First-principles data

## elementary step MoO₂Cl₂* → MoOCl₂* + O* on C₂H₅-covered Mo(110) with 3.6 preadsorbed C₂H₅ per nm², 1.12 nm² of surface per periodic cell
r2SCAN+rVV10//rev-vdW-DF2 results
remark: the same calculation in rev-vdW-DF2 missed its lab check on clean surfaces' barriers; the layer rearranges into a higher form than its reference, and a lower one may exist; it may split as it lands
activation barrier relative to the adsorbed reactant: 0.09 eV

## HCHO(ads) → HCO(ads) + H(ads) on Ru(0001) with 1.3 nm⁻² of preadsorbed 2,3-dimethylbutadiene, 1.59 nm² cell, dmbd: 2,3-dimethylbutadiene
rev-vdW-DF2 results
remark: this method missed its lab check on clean surfaces' barriers
activation barrier relative to the adsorbed reactant: 0.16 eV

## surface reaction CH₃CH₂OH* → CH₂CH₂OH* + H* over Rh(111) in the presence of 1.9 adsorbed acac groups per nm², 1.57 nm² cell, acac: acetylacetonate
RPBE//rev-vdW-DF2 results
remark: the reactant is unbound in this method, so this means little
activation barrier relative to the adsorbed reactant: 1.14 eV

## the reaction Ir(C2H4)2(Cp)* → Ir(cyclo[CCHCHCHCH])(C2H4)2* + H* on Ir(111) precovered with 3.7 NH per nm², 1.61 nm² cell
RPBE//rev-vdW-DF2 results
remark: the layer has a lower arrangement that the search missed; the layer rearranges into a lower form than its reference; the search may have missed a lower arrangement of the layer
activation barrier relative to the adsorbed reactant: 0.88 eV

## the reaction AlH(CH3)2* → Al(CH3)2* + H* on Al/Ni-terminated NiAl(110) precovered with 7.5 CH3 per nm², 0.94 nm² cell
optB88-vdW//rev-vdW-DF2 results
remark: the same calculation in rev-vdW-DF2 missed its lab check on clean surfaces' barriers; the layer rearranges into a lower form than its reference; an adsorbed state may be short-lived; the layer has a lower arrangement that the search missed; counts from the reactant's rearranged layer; the top may be too high, as its layer is in a higher form than the reactant's
activation barrier relative to the adsorbed reactant: 0.28 eV

## CH₂C* → CH₂* + C* on Al/Ru-terminated RuAl(110)
rev-vdW-DF2 results
remark: this method missed its lab check
activation barrier relative to the adsorbed reactant: 1.67 eV

## the reaction Ni(PF3)4* → Ni(PF3)3* + PF3* on Ni/Si-terminated NiSi(111) precovered with 1.9 PF3 per nm², 1.54 nm² cell
optB88-vdW//rev-vdW-DF2 results
remark: the same calculation in rev-vdW-DF2 missed its lab check on clean surfaces' barriers
activation barrier relative to the adsorbed reactant: 1.03 eV
transition-state energy relative to the gas-phase reactant: 0.06 eV

## SiHOC(CH₃)(CHC(CH₃)(O))* → SiOC(CH₃)(CHC(CH₃)(O))* + H* on Co/Si-terminated CoSi₂(110)
optB88-vdW//rev-vdW-DF2 results
remark: the same calculation in rev-vdW-DF2 missed its lab check
activation barrier relative to the adsorbed reactant: 0.50 eV

## the reaction HfHF* → HfH* + F* on Hf/N-terminated HfN(100)
r2SCAN+rVV10//rev-vdW-DF2 results
remark: the same calculation in rev-vdW-DF2 missed its lab check
activation barrier relative to the adsorbed reactant: 1.58 eV